First-principles data

VSi3C4 in P3m1, #156, with the lattice vectors of NbSi3C4 by DFT (PBEsol) -> density of states within about 0.2 eV of the Fermi energy 0.273 states/eV per atom, DOS spin polarization near EF -23.28 %, largest local magnetic moment (spin contribution) 0.539 μB
Ga3Cd5 in Pmmm, #47, +1% biaxial strain parallel to (010) by vdW-DF-C09 (remark: doubtful) -> density of states within about 0.2 eV of the Fermi energy 0.333 states/eV per atom
Sn4C3Ge in P3m1 by rev-vdW-DF2 -> density of states within about 0.2 eV of the Fermi energy 0.214 states/eV per atom
Pd3Na in I4/mmm, #139, +3% biaxial strain parallel to (001) by DFT (PBE) -> density of states within about 0.2 eV of the Fermi energy 1.281 states/eV per atom, Fermi velocity averaged over the Fermi surface 1.826 10⁵ m/s
ZrSnS2Te2, two-dimensional crystal, in-plane εxx = εyy = +0.75% by DFT (PBE) -> density of states within about 0.2 eV of the Fermi energy 0.290 states/eV per atom, elastic strain energy 0.982 meV/atom, average in-plane stress σ2D (+ tensile, − compressive) 0.494 N/m
SnCuAg2 in P21/m, #11, +3% biaxial (001) strain at constant perpendicular cell length by revPBE -> density of states within about 0.2 eV of the Fermi energy 0.264 states/eV per atom
NbSnGe2 in Pmm2, #25 by DFT (PBEsol) -> density of states within about 0.2 eV of the Fermi energy 0.377 states/eV per atom, Fermi velocity averaged over the Fermi surface 3.531 10⁵ m/s
Fe2RuLaO6 in R3, #146 by DFT (PBEsol) -> density of states within about 0.2 eV of the Fermi energy 0.513 states/eV per atom, DOS spin polarization near EF -77.10 %, largest local magnetic moment (spin contribution) 3.466 μB